DFT results

Q: What does r2SCAN+rVV10 with HSE06 band edges give for Rh(111)/ML ZrS₃ (remark: the sheet didn't stay whole; this method failed a lab check: a barrier's change between two contacts, against spectra)?
A: The n-type SBH is 0.406 eV and the p-type SBH is 1.62 eV.

Q: What does r2SCAN+rVV10 with HSE06 band edges give for the fcc Ag(100)/cubic CsHgF₃(100) interface (remark: this method failed a lab check: a barrier's change between two metals on one substrate)?
A: The n-type SBH is -0.00523 eV and the p-type SBH is 2.34 eV.

Q: What does r2SCAN+rVV10 give for a film of antiperovskite Ti₃AlN(110) on cubic ZnSe(110) (remark: this method failed a lab check: work of separation)?
A: The work of separation (WoS) is 2.65 J/m^2.

Task: estimate the r2SCAN+rVV10 result for a film of orthorhombic FeSe₂(101) on tetragonal ZnGa₂Te₄(100).
Answer: work of separation (WoS) 0.418 J/m^2, minimum distance across the interface d_min 2.58 angstrom and interface dipole 0.374 eV